Computed values

* system of two uncharged Ag atoms in free space, zero of energy at infinitely separated atoms, lowest electronic state obtained: scalar-relativistic r²SCAN (remark: not checked against measurements) interaction energy (1.4 Å apart) 43.52 eV, interaction energy (1.5 Å apart) 27.69 eV, interaction energy (1.6 Å apart) 17.17 eV, interaction energy (1.8 Å apart) 5.679 eV, interaction energy (2 Å apart) 0.851 eV, interaction energy (2.2 Å apart) -1.046 eV
* isolated neutral Ne–S atom pair, zero of energy at infinitely separated atoms, lowest electronic state obtained: scalar-relativistic MP2 (remark: not checked against measurements) interaction energy (0.35 Å apart) 1056.0 eV, interaction energy (0.4 Å apart) 768.2 eV, interaction energy (0.45 Å apart) 581.8 eV, interaction energy (0.5 Å apart) 454.0 eV, interaction energy (0.6 Å apart) 264.3 eV, interaction energy (0.7 Å apart) 150.0 eV
* an isolated pair of neutral Ge and Au atoms, lowest electronic state found, relative to the separate atoms: scalar-relativistic LDA (remark: not checked against measurements) interaction energy (0.8 Å apart) 522.8 eV, interaction energy (0.9 Å apart) 321.7 eV, interaction energy (1 Å apart) 200.9 eV, interaction energy (1.1 Å apart) 124.8 eV, interaction energy (1.2 Å apart) 76.82 eV, interaction energy (1.3 Å apart) 46.67 eV
* isolated neutral Mn–Ge atom pair, zero of energy at infinitely separated atoms, lowest electronic state obtained: scalar-relativistic ωB97M-V (remark: not checked against measurements) interaction energy (2 Å apart) -0.245 eV, interaction energy (2.2 Å apart) -1.005 eV
* isolated neutral Nb–Os atom pair, zero of energy at infinitely separated atoms, lowest electronic state obtained: scalar-relativistic Hartree-Fock (remark: not checked against measurements) interaction energy (0.8 Å apart) 641.3 eV, interaction energy (0.9 Å apart) 380.7 eV, interaction energy (1 Å apart) 227.9 eV
* isolated neutral Pt–Hg atom pair, zero of energy at infinitely separated atoms, lowest electronic state obtained: scalar-relativistic LDA (remark: not checked against measurements) interaction energy (1 Å apart) 357.4 eV, interaction energy (1.1 Å apart) 228.2 eV
* an isolated pair of neutral Cu and Cs atoms, lowest electronic state found, relative to the separate atoms: scalar-relativistic LDA (remark: not checked against measurements) interaction energy (0.8 Å apart) 438.1 eV, interaction energy (0.9 Å apart) 262.5 eV, interaction energy (1 Å apart) 159.6 eV, interaction energy (1.1 Å apart) 99.26 eV, interaction energy (1.2 Å apart) 62.95 eV, interaction energy (1.3 Å apart) 40.30 eV
* isolated neutral Hf–Os atom pair, zero of energy at infinitely separated atoms, lowest electronic state obtained: scalar-relativistic LDA (remark: not checked against measurements; lacks spin-orbit coupling, which matters here) interaction energy (1.8 Å apart) -5.590 eV, interaction energy (2 Å apart) -7.641 eV
* isolated neutral N–As atom pair, zero of energy at infinitely separated atoms, lowest electronic state obtained: scalar-relativistic r²SCAN (remark: not checked against measurements) interaction energy (0.9 Å apart) 58.51 eV, interaction energy (1 Å apart) 32.04 eV, interaction energy (1.1 Å apart) 15.55 eV, interaction energy (1.2 Å apart) 5.675 eV, interaction energy (1.3 Å apart) 0.026 eV, interaction energy (1.4 Å apart) -2.973 eV
* isolated neutral Mo–Hg atom pair, zero of energy at infinitely separated atoms, lowest electronic state obtained: scalar-relativistic PBE0 (remark: not checked against measurements) interaction energy (0.9 Å apart) 439.1 eV, interaction energy (1 Å apart) 273.0 eV, interaction energy (1.1 Å apart) 174.2 eV, interaction energy (1.2 Å apart) 113.8 eV, interaction energy (1.3 Å apart) 76.00 eV, interaction energy (1.4 Å apart) 51.57 eV
* isolated neutral B–N atom pair, zero of energy at infinitely separated atoms, lowest electronic state obtained: scalar-relativistic Hartree-Fock (remark: not checked against measurements) interaction energy (0.05 Å apart) 7374.2 eV, interaction energy (0.07 Å apart) 4741.5 eV, interaction energy (0.1 Å apart) 2874.2 eV, interaction energy (0.125 Å apart) 2048.6 eV, interaction energy (0.15 Å apart) 1520.1 eV, interaction energy (0.2 Å apart) 899.9 eV
* isolated neutral Zr–La atom pair, zero of energy at infinitely separated atoms, lowest electronic state obtained: scalar-relativistic Hartree-Fock (remark: not checked against measurements) interaction energy (1.4 Å apart) 57.90 eV, interaction energy (1.5 Å apart) 38.93 eV, interaction energy (1.6 Å apart) 26.13 eV, interaction energy (1.8 Å apart) 11.49 eV, interaction energy (2 Å apart) 4.623 eV, interaction energy (2.2 Å apart) 1.757 eV
* an isolated pair of neutral W and Hg atoms, lowest electronic state found, relative to the separate atoms: scalar-relativistic LDA (remark: not checked against measurements; lacks spin-orbit coupling, which matters here) interaction energy (1.2 Å apart) 130.1 eV, interaction energy (1.3 Å apart) 84.45 eV, interaction energy (1.4 Å apart) 55.47 eV, interaction energy (1.5 Å apart) 36.50 eV, interaction energy (1.6 Å apart) 23.87 eV, interaction energy (1.8 Å apart) 9.920 eV
* an isolated pair of neutral Rh and Xe atoms, lowest electronic state found, relative to the separate atoms: scalar-relativistic r²SCAN (remark: not checked against measurements) interaction energy (0.8 Å apart) 675.2 eV, interaction energy (0.9 Å apart) 429.5 eV, interaction energy (1 Å apart) 276.2 eV, interaction energy (1.1 Å apart) 176.7 eV, interaction energy (1.2 Å apart) 113.7 eV, interaction energy (1.3 Å apart) 73.88 eV
* isolated neutral Ti–Rb atom pair, zero of energy at infinitely separated atoms, lowest electronic state obtained: scalar-relativistic LDA (remark: not checked against measurements) interaction energy (0.6 Å apart) 805.4 eV, interaction energy (0.7 Å apart) 496.0 eV, interaction energy (0.8 Å apart) 312.3 eV, interaction energy (0.9 Å apart) 197.5 eV, interaction energy (1 Å apart) 127.8 eV, interaction energy (1.1 Å apart) 84.56 eV
* an isolated pair of neutral Cr and Mn atoms, lowest electronic state found, relative to the separate atoms: scalar-relativistic Hartree-Fock (remark: not checked against measurements) interaction energy (1.8 Å apart) 4.642 eV, interaction energy (2 Å apart) 2.699 eV, interaction energy (2.2 Å apart) 1.551 eV
* an isolated pair of neutral Cl and Ni atoms, lowest electronic state found, relative to the separate atoms: scalar-relativistic r²SCAN (remark: not checked against measurements) interaction energy (1.8 Å apart) -3.255 eV
* system of two uncharged Zn atoms in free space, zero of energy at infinitely separated atoms, lowest electronic state obtained: scalar-relativistic LDA (remark: not checked against measurements) interaction energy (0.25 Å apart) 9287.3 eV, interaction energy (0.3 Å apart) 6064.1 eV, interaction energy (0.35 Å apart) 4097.8 eV, interaction energy (0.4 Å apart) 2756.7 eV, interaction energy (0.45 Å apart) 1915.6 eV, interaction energy (0.5 Å apart) 1377.8 eV
* isolated neutral K–Pd atom pair, zero of energy at infinitely separated atoms, lowest electronic state obtained: scalar-relativistic Hartree-Fock (remark: not checked against measurements) interaction energy (1.2 Å apart) 50.77 eV, interaction energy (1.3 Å apart) 33.40 eV, interaction energy (1.4 Å apart) 21.93 eV, interaction energy (1.5 Å apart) 14.39 eV, interaction energy (1.6 Å apart) 9.470 eV, interaction energy (1.8 Å apart) 4.241 eV
* isolated neutral He–V atom pair, zero of energy at infinitely separated atoms, lowest electronic state obtained: scalar-relativistic MP2 (remark: not checked against measurements) interaction energy (0.05 Å apart) 9300.7 eV, interaction energy (0.1 Å apart) 3507.7 eV, interaction energy (0.125 Å apart) 2479.8 eV, interaction energy (0.15 Å apart) 1846.9 eV, interaction energy (0.2 Å apart) 1125.0 eV, interaction energy (0.25 Å apart) 729.6 eV
* isolated neutral Sr–Y atom pair, zero of energy at infinitely separated atoms, lowest electronic state obtained: scalar-relativistic CCSD(T) (remark: not checked against measurements; less sure, as one determinant describes the pair poorly) interaction energy (2 Å apart) 6.542 eV, interaction energy (2.2 Å apart) 3.742 eV, interaction energy (2.4 Å apart) 2.303 eV, interaction energy (2.6 Å apart) 1.330 eV, interaction energy (2.8 Å apart) 0.684 eV
* an isolated pair of neutral Sc and Pb atoms, lowest electronic state found, relative to the separate atoms: scalar-relativistic LDA (remark: not checked against measurements; lacks spin-orbit coupling, which matters here) interaction energy (1 Å apart) 187.6 eV, interaction energy (1.1 Å apart) 125.1 eV, interaction energy (1.2 Å apart) 84.45 eV, interaction energy (1.3 Å apart) 56.92 eV, interaction energy (1.4 Å apart) 38.26 eV, interaction energy (1.5 Å apart) 25.11 eV
* isolated neutral Cl–Ga atom pair, zero of energy at infinitely separated atoms, lowest electronic state obtained: scalar-relativistic LDA (remark: not checked against measurements) interaction energy (1.8 Å apart) -3.940 eV, interaction energy (2 Å apart) -5.281 eV
* isolated neutral Pd–Bi atom pair, zero of energy at infinitely separated atoms, lowest electronic state obtained: scalar-relativistic CCSD(T) (remark: not checked against measurements; lacks spin-orbit coupling, which matters here) interaction energy (1.2 Å apart) 138.6 eV, interaction energy (1.3 Å apart) 89.51 eV, interaction energy (1.4 Å apart) 57.12 eV, interaction energy (1.5 Å apart) 36.14 eV, interaction energy (1.6 Å apart) 22.51 eV, interaction energy (1.8 Å apart) 7.595 eV